Simulation summary

trigonal ZnSiBi₂ [P3m1] | PET-MAD-S 1.6 (machine-learned potential) | Voigt–Reuss–Hill shear modulus: 18.81 GPa | aggregate Young's modulus Y (VRH): 49.11 GPa | C11: 72.38 GPa | C12: 38.12 GPa | C13: 20.75 GPa | C33: 75.44 GPa
monoclinic InAlS₃ (indium aluminum sulfide) [C2/m] | DFT-PBEsol | average S-site bond length (first coordination sphere): 2.448 Å
tetragonal GeScSbSe₂Te₂ [I4̄m2] | DFT-PBE | formation energy per atom: -0.51 eV atom⁻¹
cubic WSe₃ (tungsten selenide) [Pm3̄m] | DFT-PBEsol | N(E) within ~0.2 eV of EF: 0.685 states/eV per atom | Voigt–Reuss–Hill shear modulus: 31.60 GPa | aggregate Young's modulus Y (VRH): 84.23 GPa | C11: 188.7 GPa | C12: 31.56 GPa | C44: 15.32 GPa
orthorhombic Nb-Mo compound NbMo [Cmmm] | PET-OMat-S (machine-learned potential) | frequency of the lowest Γ-point optical mode (negative values denote imaginary frequencies): 181.3 1/cm
rhombohedral Ag₃CuCl₂Br₂ [R3̄m] | DFT-PBE | a: 3.935 Å | lattice parameter c: 39.43 Å | ρ: 5.820 g/cc | average nearest-neighbor distance: 2.775 Å | smallest first-neighbour distance of silver: 2.830 Å | distance from silver to the furthest atom in its first coordination sphere: 2.896 Å
hexagonal AgLi₂CuS₂ (silver lithium copper sulfide) [P6̄m2], under 4 GPa | DFT (LDA) (remark: doubtful: the gap is so narrow that the bands may be crossed or inverted) | calculated minimum direct energy gap: 0.089 eV
trigonal ScInAl₂O₆ (scandium indium aluminum oxide) [P3̄m1] | DFT-PBEsol | frequency of the lowest Γ-point optical mode (negative values denote imaginary frequencies): 110.0 1/cm
orthorhombic SrCaPI [Pmm2] | MACE-MPA-0 (machine-learned potential) | frequency of the lowest Γ-point optical mode (negative values denote imaginary frequencies): 50.47 1/cm
cubic ordered KTa₀.₅Nb₀.₅O₃ [Fm3̄m], under 5 GPa | DFT (LDA) | a: 7.860 Å | ρ: 6.129 g/cc | average nearest-neighbor distance: 2.126 Å | smallest first-neighbour distance of niobium: 1.963 Å | distance from niobium to the furthest atom in its first coordination sphere: 1.963 Å | volume change: -2.227 %
monoclinic Al-W-Mo compound AlWMo₂ [P2/m], -1.6% biaxial strain parallel to (100) | DFT-PBE | N(E) within ~0.2 eV of EF: 0.708 states/eV per atom | avg. Fermi velocity vF: 4.058 10⁵ m/s
cubic Ba₂SnTiO₆ (barium tin titanium oxide) [Fm3̄m], +1% biaxial strain parallel to (001) | PET-OMat-S+D3(BJ) (machine-learned potential) | V/N: 13.8 Å³/atom
monoclinic LiPSe₂ [Cm] | DFT-PBE (remark: doubtful: it includes the strain energy of another functional's geometry) | formation energy per atom: -0.48 eV atom⁻¹
BeTe [F-43m] | GW (G0W0@PBE) | calculated minimum direct energy gap: 4.693 eV [experimental value: smallest direct gap 4.1 eV (zinc blende, 300 K, optical reflection)]
wurtzite SiC, wurtzite-type initial configuration | DFT-PBEsol | relative energy vs. the R3m polymorph: 2.99 meV atom⁻¹
monoclinic ordered Si₀.₅Ge₂.₅N₄ [Pm], [010] axis strained uniaxially by +0.8% | PET-OMAD-S (machine-learned potential) | V/N: 12.1 Å³/atom
orthorhombic TiNiSi₄ (titanium nickel silicide) [Amm2] | DFT (LDA) (remark: doubtful: it includes the strain energy of another functional's geometry) | formation energy per atom: -0.27 eV atom⁻¹
cubic Ag-Au-Sn compound AgAu₂Sn [F4̄3m] | RPBE | avg. Fermi velocity vF: 9.657 10⁵ m/s
trigonal ordered PbS₀.₅Te₀.₅ [P3m1] | PBE0 | calculated band gap Eg: 0.94 eV
trigonal AuAlTe₂ (gold aluminum telluride) [P3m1] | DFT-r2SCAN (remark: doubtful: it includes the strain energy of another functional's geometry) | formation energy per atom: -0.24 eV atom⁻¹
tetragonal ScAgTi₂O₆ (scandium silver titanium oxide) [I4̄2m] | DFT-r2SCAN (remark: doubtful) | electron band mass: 1.50 m_e
Ni6HgSn [R-3m] | DFT-PBEsol (remark: doubtful) | N(E) within ~0.2 eV of EF: 0.834 states/eV per atom
hexagonal Na₆CS [P6̄m2] | PBE+D3(BJ) (remark: doubtful: it includes the strain energy of another functional's geometry) | formation energy per atom: 0.10 eV atom⁻¹
orthorhombic CoFeCTe [Pmn2₁] | DFT-PBEsol | N(E) within ~0.2 eV of EF: 0.578 states/eV per atom